Calculated properties

compound, system, method, remark, activation energy relative to the separately adsorbed reactants [eV]
reaction Ru(EtCp)(dmpd)* + O* → Ru(CH3C(CH)CHC(CH2)CH3)(EtCp)* + OH* on Ru(0001) precovered with 5.0 O per nm², "1.59 nm² cell, dmpd: 2,4-dimethylpentadienyl", rev-vdW-DF2, this method missed its lab check on clean surfaces' barriers, 1.22
reaction Mo(CH2CHCH2)Cp(CO)2* + H* → Mo(CH2CHCH2)(CO)2* + CpH* on Mo(110) precovered with 4.6 H per nm², 1.75 nm² of surface per periodic cell, r²SCAN+rVV10//rev-vdW-DF2, "the same calculation in rev-vdW-DF2 missed its lab check on clean surfaces' barriers; a bond is so stretched that an adsorbate may be little more than its pieces; an adsorbed state may be short-lived; the barrier may be far too high, as the path may not begin at the reactant's lowest pose; the barrier may be too low, as DFT didn't follow the whole path; DFT didn't follow the whole path", 3.18
the reaction Ni(tmeda)Cl2* + SiI3* → Ni(tmeda)Cl* + SiClI3* on Ni-terminated δ-Ni2Si(100) (axes b < a < c), tmeda: tetramethylethylenediamine, r²SCAN+rVV10//rev-vdW-DF2, "the same calculation in rev-vdW-DF2 missed its lab check; close to its periodic image, so may depend on the cell's size; only an estimate, as no saddle converged; further bonds break past the saddle", 1.18
reaction CuCl* + Al* → AlCl* + Cu* on Al-terminated θ-CuAl2(001), -, optB88-vdW//rev-vdW-DF2, "the same calculation in rev-vdW-DF2 missed its lab check; the saddle is only one stage's, and another may be higher; DFT didn't follow the whole path", 0.57
reaction NH₃* + O* → NH₂* + OH* on the Ir(211) surface, -, optB88-vdW//rev-vdW-DF2, "the same calculation in rev-vdW-DF2 missed its lab check; the barrier may be too low, as DFT didn't follow the whole path", 0.82
the reaction Rh(C2H5)(PF3)2* + H* → Rh(PF3)2* + C2H6* on Rh(111), -, RPBE//rev-vdW-DF2, -, 0.66
the reaction TaHF4* + H* → TaF4* + H2* on Al-terminated Al3Ta(110), -, r²SCAN+rVV10//rev-vdW-DF2, the same calculation in rev-vdW-DF2 missed its lab check, 0.65
"NH₃_ad + Br_ad → NH₂_ad + HBr_ad on TiSi(210) (Si-terminated, b < c < a)", -, optB88-vdW//rev-vdW-DF2, the same calculation in rev-vdW-DF2 missed its lab check, 1.86